First-principles data

At the r²SCAN level, an In atom (bonded to 7 O; 3.89 Å from the defect) at an O vacancy holding two H (charge 0; as two H on metals; the missing O was bonded to 1 In and 3 Zn; nearest metals Zn at 1.9 Å, Zn at 1.9 Å, In at 2.1 Å, Zn at 2.2 Å and In at 3.6 Å) in amorphous In-Ga-Zn oxide (In:Ga:Zn = 5:1:6) (remark: such values missed their lab check, which had only other elements; a learned potential made the glass) shows a ¹¹⁵In quadrupolar coupling constant C_Q of 226 MHz and an asymmetry ηQ of the quadrupole coupling tensor of 0.13. At the HSE06 on r2SCAN+rVV10 geometries level, a free-standing (0001) film of 4 cation layers cut from layered hexagonal (P63/mmc) GaN (indexed on a 3.3 × 3.3 × 4.7 Å cell, bare) (remark: this method missed its lab check; the k-mesh can miss a band edge) shows an E_vac − E_VBM(bulk) on the side with the higher vacuum level of 5.33 eV and a bulk-referenced IP of the surface with the lower vacuum energy of 5.30 eV. At the HSE06 on r2SCAN+rVV10 geometries level, Sr-substituted Pbca HfO2 (antipolar orthorhombic), Sr/(all cations) = 3.12%, compensating O vacancy site fraction = 1.56% (polar-phase (111) in-plane lattice, ε∥ = -2%, this phase in its lowest-energy epitaxial orientation, single quasirandom Hf31SrO63 supercell) (remark: not checked against measurements) shows a calculated E_gap (counting any defect levels) of 5.72 eV. According to LDA, perovskite-structured LaScO3 (pseudomorphic (111) layer, equibiaxial strain 0%, crystal symmetry P21/c, pseudocubic axis convention a ≤ b ≤ c) (remark: the same calculation in r2SCAN+rVV10 missed its lab check; functionals give different space groups; r2SCAN+rVV10 missed a lab check of how strain shifts anatase's soft mode) has an a-axis soft-mode frequency of 139 1/cm, a soft-mode frequency along the b axis of 160 1/cm, a soft TO mode frequency for E ∥ c of 160 1/cm, a soft-mode fraction of the ionic dielectric constant along a of 0.60, a ratio of the soft-mode dielectric strength to the ionic permittivity along b of 0.29 and a c-axis soft-mode contribution normalized to the c-axis ionic dielectric constant of 0.29. At the r2SCAN+rVV10 level, a free-standing (111) slab of nonpolar orthorhombic (Pbcn) HfO2 with 5 cation layers (Miller indices referred to a 4.9 × 5.7 × 5.2 Å cell, 2 H2O adsorbed per 48 Å² surface cell on each side) (remark: not checked against measurements) shows an effective coordination number in cation layer 1 from the surface, averaged over both faces of 5.5, an effective coordination number in cation layer 2 from the surface, averaged over both faces of 5.9 and an effective coordination number in cation layer 3 from the surface, averaged over both faces of 5.9. At the r²SCAN level, the (105)[010] symmetric tilt grain boundary in C11b MoSi2 (remark: not checked against measurements) shows a grain boundary energy per unit area of 1.661 J m-2 and an area-normalised excess volume of 0.24 Å. According to RPBE on rescaled PBEsol geometries, a freestanding 0.64 nm (10-10) film of cobalt in P63/mmc (6 atomic planes, both surfaces ending in Co 0.71 Å above the adjacent plane as cut) has a maximum magnetic moment per atomic site of 1.82 Bohr magnetons, a lowest site magnetic moment (largest moment taken as positive) of 1.70 Bohr magnetons and a net magnetic moment per 6-atom cell (sum of atomic moments) of 10.44 Bohr magnetons. According to rev-vdW-DF2, an isolated Cu atom adsorbed on the clean α-MoO3(010) surface (adsorbed without reacting with the surface) (remark: the same calculation in r2SCAN+rVV10 missed its lab check) has a binding energy relative to the free atom (positive = bound) of 2.71 eV. According to HSE06 on r2SCAN+rVV10 geometries, wurtzite ZnO alloyed with Mg at 25% of cation sites, where Mg-containing and Mg-free basal cation planes alternate (no applied stress, Zn36Mg12O48 supercell, polarization reversed uniformly by way of the layered hexagonal phase) (remark: not checked against measurements) has a ferroelectric switching barrier of 85.5 meV per formula unit. According to r²SCAN, a Ga atom (bonded to 5 O at 1.82 to 2.22 Å) in amorphous In-Ga-O with In:Ga = 1:1 (pristine, quenched model 2) (remark: such values missed their lab check; a learned potential made the glass; the sign means little, as η is near 1) has a ⁷¹Ga quadrupolar coupling constant C_Q of -23.0 MHz and an asymmetry ηQ of the quadrupole coupling tensor of 0.94. According to LAK + Boltzmann transport with a constant mean free path, L12 YPt3 in Pm-3m (r2SCAN-relaxed structure) (remark: the same calculation in r2SCAN missed its lab check) has an ordinary Hall coefficient R0 in the weak-field limit at 295 K (negative for electron-like carriers) of 3.01 ×10⁻¹⁰ m³/C. According to RPBE on rescaled r2SCAN geometries, an unsupported nanowire of diameter 0.57 nm with its axis along [100], made of elemental silver in Fm-3m (6-atom repeat unit) (remark: not checked against measurements) has an excess energy with respect to bulk at 0 K of 0.568 eV per atom and an energy relative to bulk, normalised to the nominal surface area (T = 0 K) of 0.71 J m-2.